With GGA-PBEsol, we obtain for Ga diffusion along the coincidence interface of Ru(0001) with Ti-terminated TiN(111) (commensurate 16:13 interface supercell, rotated 13.9°, TiN strained 0.3%/0.3%) (remark: the same calculation in r2SCAN missed its lab check; an idealized interface) an energy penalty for substitutional occupancy by Ga relative to its most stable state there of 0.00 eV and a relative energy of the substitutional Ga–vacancy pair on Ru sites, referenced to the most stable Ga state there of 1.56 eV.